First-principles data

Crystal  Case  Theory  Shortest bond from adsorbate Si to surface W [Å]
W(110) with adsorbed SiBr4 and no other surface species or termination layer  coverage 0.88 per nm², reacted: split into SiBr (on W) and 3 × Br (on W), 3 Br-Si bonds opened  rev-vdW-DF2  2.44